Formula & Symmetry & Case & Functional & Remark & Result \\
\hline
orthorhombic Bi3IrO7 & Cmcm & - & r²SCAN & - & EFG V_zz (Ir) 10.3 ×10²¹ V/m²; EFG asymmetry parameter η at the Ir site 0.99; magnitude of the Ir quadrupole coupling constant 203 MHz; highest NQR transition frequency for Ir 117 MHz \\
triclinic C11H8Cl4N3ORe & P-1 & - & r²SCAN+rVV10 shifted to the HSE06 gap & - & α_direct at λ = 589 nm 9.3 per μm \\
orthorhombic trineptunium octoxide & Cmmm & - & r²SCAN & - & atomization energy per atom 6.41 eV atom⁻¹; crystal density 8.43 g/cm³ \\
tetragonal Sr2GaNbO6 & I4/m & W atom occupying a Nb lattice site, at the chemical potential limit most favorable to the defect & r²SCAN with HSE06 band edges & further charges may be stable & formation energy (E_F = E_g/2) -0.88 eV \\
orthorhombic PdPtS2 & Pmmm & - & r²SCAN shifted to the HSE06 gap & - & α_direct at λ = 589 nm 11 per μm \\
14H-carborundum & - & electron transport & HSE06 with spin–orbit coupling & - & Seebeck coefficient (1e+18 cm⁻³ doping, 600 K) -567 μV K⁻¹; Seebeck coefficient (1e+20 cm⁻³ doping, 600 K) -184 μV K⁻¹; Seebeck coefficient (1e+21 cm⁻³ doping, 600 K) -62 μV K⁻¹ \\
tetragonal Sr2PtZn4Ga3 & P-4m2 & - & r²SCAN & - & EFG V_zz (Pt) 14.7 ×10²¹ V/m²; EFG asymmetry parameter η at the Pt site 0.00 \\
orthorhombic Nb2IrZn & Pmmm & 193Ir nuclear gamma resonance (NGR) spectrum & r²SCAN & - & quadrupole splitting ΔE_Q of Ir -2.26 mm/s; EFG V_zz (Ir) -13.2 ×10²¹ V/m²; EFG asymmetry parameter η at the Ir site 0.84 \\
rhombohedral Pd2AuSi4 & R-3m & - & r²SCAN & - & magnitude of the Au quadrupole coupling constant 197 MHz; highest NQR transition frequency for Au 98.4 MHz \\
trigonal Ba6Rh2Pd & P-31m & - & r²SCAN & - & total magnetic moment per atom 0.00 μB per atom \\
InP(100)/InAs(100), coincidence cell 4 & - & - & r²SCAN+rVV10 & - & interface separation work (W_sep) 1.96 J/m^2; interfacial dipole shift 0.14 eV \\
monoclinic BaCuIrO5 & C2/c & 193Ir nuclear gamma resonance (NGR) spectrum & r²SCAN & - & quadrupole splitting ΔE_Q of Ir 1.67 mm/s; EFG V_zz (Ir) 9.79 ×10²¹ V/m²; EFG asymmetry parameter η at the Ir site 0.81 \\
tetragonal BaSrRh2N2 & P-4m2 & - & r²SCAN & - & T_lum (film thickness 10 nm) 56 % \\
triclinic Cd2FeGeO4 & P1 & - & r²SCAN+U shifted to the HSE06 gap & - & α_direct at λ = 589 nm 4.9 per μm \\
monoclinic K3PuO4(OH)2·2H2O & P21/c & at a temperature of 300 K & r²SCAN & - & % of heat-carrying phonon scattering from 4ph processes 10; percentage contribution of tunneling to thermal conductivity 33 \\
cubic Ba12SrAu6 & Im-3 & 197Au nuclear gamma resonance (NGR) spectrum & r²SCAN & - & quadrupole splitting ΔE_Q of Au 2.22 mm/s; EFG V_zz (Au) 20.9 ×10²¹ V/m²; EFG asymmetry parameter η at the Au site 0.14 \\